Calculated properties

| crystal | case | theory | remark | electromechanical coupling kt² [%] |
|---|---|---|---|---|
| wurtzite AlN with Mg on 4.17% of the cation sites and Ge on 4.17% of the cation sites | stress-free, one quasi-random Al44Mg2Ge2N48 cell | r²SCAN | the same calculation in r2SCAN+rVV10 missed its lab check | 6.3 |